1. Sc4Bi3Sb (P2/c): r2SCAN+rVV10 mean net atomic charge of Sc from Bader analysis 1.56 e, mean net atomic charge of Bi from Bader analysis -1.53 e, mean net atomic charge of Sb from Bader analysis -1.65 e
2. Cs2AcPuS4 (P2/m): r2SCAN+rVV10 mean net atomic charge of Cs from Bader analysis 0.79 e, mean net atomic charge of Ac from Bader analysis 2.05 e, mean net atomic charge of Pu from Bader analysis 1.85 e, mean net atomic charge of S from Bader analysis -1.37 e
3. Ag2Au9Sb (P4/mmm): r²SCAN mean net atomic charge of Ag from Bader analysis 0.31 e, mean net atomic charge of Au from Bader analysis -0.13 e, mean net atomic charge of Sb from Bader analysis 0.59 e
4. NbMnCoRu (F-43m): r²SCAN mean net atomic charge of Nb from Bader analysis 1.17 e, mean net atomic charge of Mn from Bader analysis 0.54 e, mean net atomic charge of Co from Bader analysis -0.50 e, mean net atomic charge of Ru from Bader analysis -1.21 e
5. Ca5Co2Sc2O12 (C2): r2SCAN+U mean net atomic charge of Ca from Bader analysis 1.59 e, mean net atomic charge of Co from Bader analysis 1.59 e, mean net atomic charge of Sc from Bader analysis 2.01 e, mean net atomic charge of O from Bader analysis -1.26 e
6. Ta2V3Mo3 (Immm): r²SCAN mean net atomic charge of Ta from Bader analysis 0.08 e, mean net atomic charge of V from Bader analysis 0.60 e, mean net atomic charge of Mo from Bader analysis -0.65 e
7. C14H14Cl2N2OZn (P-1): r2SCAN+rVV10 mean net atomic charge of N from Bader analysis -1.36 e, mean net atomic charge of H from Bader analysis 0.08 e, mean net atomic charge of Zn from Bader analysis 1.19 e, mean net atomic charge of C from Bader analysis 0.21 e, mean net atomic charge of O from Bader analysis -1.17 e, mean net atomic charge of Cl from Bader analysis -0.68 e
8. Ti2Fe4Ga3 (P-3m1): r²SCAN mean net atomic charge of Ti from Bader analysis 1.22 e, mean net atomic charge of Fe from Bader analysis -0.43 e, mean net atomic charge of Ga from Bader analysis -0.25 e
9. Mg5Pd10Si16 (F-43m): r²SCAN mean net atomic charge of Mg from Bader analysis 1.60 e, mean net atomic charge of Pd from Bader analysis -1.19 e, mean net atomic charge of Si from Bader analysis 0.25 e
10. Hf2Si (P6_3/mmc): r²SCAN mean net atomic charge of Hf from Bader analysis 0.84 e, mean net atomic charge of Si from Bader analysis -1.68 e
11. C18H14ClN3O3 (P-1): r2SCAN+rVV10 mean net atomic charge of C from Bader analysis 0.25 e, mean net atomic charge of H from Bader analysis 0.25 e, mean net atomic charge of O from Bader analysis -1.24 e, mean net atomic charge of N from Bader analysis -1.34 e, mean net atomic charge of Cl from Bader analysis -0.25 e
12. Zn4Al3 (C2/m): r²SCAN mean net atomic charge of Zn from Bader analysis -0.40 e, mean net atomic charge of Al from Bader analysis 0.54 e